Calculated properties

HSE06 on r²SCAN+rVV10 geometries predicts that an isolated slab of 6 cation layers cleaved from bulk Fm-3m fluorite CeO2 parallel to (100) (with 2 H2O taken up on each face per 29 Å² cell) (remark: not checked against measurements) has an energy relative to the bulk cubic (fluorite, Fm-3m) phase and free H2O at 0 K of 10.5 meV per cation.